## monoclinic Pd5Sn (space group C2/m), (100) surface, 8.3 Å thick film
r2SCAN+SOC results
density of states within about 0.2 eV of the Fermi level: 0.899 states/eV per atom

## tetragonal Ca6ZnGa (space group I4/mmm), (100) surface, 5.2 Å thick film
hybrid DFT (HSE06) results
density of states within about 0.2 eV of the Fermi level: 0.576 states/eV per atom

## Mg3Gd (space group Fm-3m), (110) surface, 7.7 Å film
DFT (r2SCAN) results
remark: not the ground state; doubtful
density of states within about 0.2 eV of the Fermi level: 0.662 states/eV per atom

## SrNi4P2 (space group P42/mnm), (001) surface, 7.0 Å film
r2SCAN+rVV10 results
density of states within about 0.2 eV of the Fermi level: 0.914 states/eV per atom

## Ba3Ga2Si4 (space group C2/m), (110) surface, 7.9 Å film
DFT-LDA results
density of states within about 0.2 eV of the Fermi level: 0.456 states/eV per atom

## orthorhombic SrMgGe3 (space group Cmcm), (001) surface, 6.1 Å thick film
hybrid DFT (HSE06) results
remark: doubtful
density of states within about 0.2 eV of the Fermi level: 0.285 states/eV per atom

## hexagonal Au3Cu2Zn3 (space group P-62m), (10-10) surface, 12.1 Å thick film
DFT (PBEsol) results
density of states within about 0.2 eV of the Fermi level: 0.318 states/eV per atom

## monoclinic Ta2Te3 (space group P21/m), two-dimensional crystal, 2L
rVV10 results
density of states within about 0.2 eV of the Fermi level: 0.355 states/eV per atom

## tetragonal CaPtCuGa2 (space group I-4m2)
hybrid DFT (HSE06) results
density of states within about 0.2 eV of the Fermi level: 0.409 states/eV per atom

## monoclinic Ta5Mo (space group C2/m), (100) surface, 19.6 Å thick film
r2SCAN+SOC results
density of states within about 0.2 eV of the Fermi level: 0.938 states/eV per atom

## tetragonal NpS2 (space group P4/nmm), (001) surface, 14.9 Å thick film
hybrid DFT (HSE06) results
density of states within about 0.2 eV of the Fermi level: 0.283 states/eV per atom
spin polarisation near the Fermi level: 50.10 %
largest spin moment on one atom: 3.523 μB

## cubic RhZn (space group Pm-3m), (110) surface, 10.5 Å thick film
DFT (PBEsol) results
remark: doubtful: the k-mesh, or the interpolation on it, may be too coarse
density of states within about 0.2 eV of the Fermi level: 0.931 states/eV per atom

## trigonal HfZrN (space group P3m1)
DFT (PBEsol) results
density of states within about 0.2 eV of the Fermi level: 0.932 states/eV per atom
mean Fermi velocity: 2.726 10⁵ m/s
shear modulus (Hill average): 63.57 GPa
Young's modulus (Hill average): 169.5 GPa
elastic constant C11: 332.0 GPa
elastic constant C12: 69.12 GPa

## Ir2Ni (space group Immm), (110) surface, 13.0 Å film
HISS results
density of states within about 0.2 eV of the Fermi level: 0.635 states/eV per atom

## rhombohedral SrNiSi2 (space group R3m), (11-20) surface, 3.9 Å thick film
r2SCAN+rVV10 results
density of states within about 0.2 eV of the Fermi level: 0.617 states/eV per atom

## Sc3Hf2N4 (space group C2/m)
r2SCAN+SOC results
density of states within about 0.2 eV of the Fermi level: 0.306 states/eV per atom

## TiNbSi4 (space group C2/m), (001) surface, 7.2 Å film
DFT (PBEsol) results
density of states within about 0.2 eV of the Fermi level: 0.495 states/eV per atom

## SrMgZn2Ge2, slab model of the (11-20) surface, ~9 Å thick, indexed on the ordered crystal's axes, outermost Zn replaced by In
MS1 results
remark: doubtful
density of states within about 0.2 eV of the Fermi level: 0.408 states/eV per atom

## trigonal SrLaAg2Ge2 (space group P-3m1), (11-20) surface, 6.8 Å thick film
hybrid DFT (HSE06) results
density of states within about 0.2 eV of the Fermi level: 0.554 states/eV per atom

## CeIr2Sn2 (space group P4/nmm)
DFT-LDA results
density of states within about 0.2 eV of the Fermi level: 1.915 states/eV per atom
spin polarisation near the Fermi level: 63.32 %
largest spin moment on one atom: 0.581 μB

## cubic RuCuAl2 (space group Fm-3m), (110) surface, 4.2 Å thick film
DFT (r2SCAN) results
density of states within about 0.2 eV of the Fermi level: 0.475 states/eV per atom

## cubic HfZrMoZn (space group F-43m), (110) surface, 9.3 Å thick film
HSEsol+SOC results
density of states within about 0.2 eV of the Fermi level: 0.658 states/eV per atom

## orthorhombic CoNiGe2 (space group Pmn21), (010) surface, 15.9 Å thick film
DFT (PBEsol) results
density of states within about 0.2 eV of the Fermi level: 0.659 states/eV per atom

## CoPt2O6, slab model of the (10-10) surface, roughly 13 angstroms thick, using the ordered phase's crystallographic axes
DFT (PBEsol) results
density of states within about 0.2 eV of the Fermi level: 0.730 states/eV per atom
spin polarisation near the Fermi level: -13.85 %
largest spin moment on one atom: 2.572 μB